Q: What does HSE06 give for the (Cd_Ga + Mg_Ga) complex in α-gallium nitride (charge -1, spin 1/2, about Cs symmetry, nucleus: N with 2 Ga at 1.91 Å, 1 Mg at 2.05 Å and 1 Cd at 2.25 Å, with the most spin)?
A: The smallest-magnitude principal value of the ¹⁴N hyperfine tensor is -11.1 MHz, the nitrogen-14 hyperfine interaction tensor eigenvalue with the middle absolute value is -11.2 MHz, the A(¹⁴N) principal value (largest in magnitude) is 81.2 MHz and the core contribution to A_iso(¹⁴N) is -31.2 MHz.

Q: What does HSE06 give for Hf on Al's site in wurtzite AlN (P63mc) (charge 0, spin 1/2, about Cs symmetry, nucleus: N with 3 Al at 1.87 to 1.90 Å and 1 Hf at 2.12 Å, 2.12 Å from the atom with the most spin)?
A: The smallest-magnitude principal value of the ¹⁴N hyperfine tensor is 13.3 MHz, the nitrogen-14 hyperfine interaction tensor eigenvalue with the middle absolute value is 13.4 MHz, the A(¹⁴N) principal value (largest in magnitude) is 17.4 MHz and the core contribution to A_iso(¹⁴N) is -0.86 MHz.

Task: estimate the HSE06 result for the (C_N + C_N) complex in cubic boron nitride (charge +1, spin 1/2, about C2v symmetry, nucleus: N with 4 B at 1.51 to 1.59 Å, 2.74 Å from the atom with the most spin, mean of 4 alike).
Answer: smallest-magnitude principal value of the ¹⁴N hyperfine tensor -0.01 MHz, nitrogen-14 hyperfine interaction tensor eigenvalue with the middle absolute value -0.08 MHz, A(¹⁴N) principal value (largest in magnitude) 4.17 MHz and core contribution to A_iso(¹⁴N) -1.29 MHz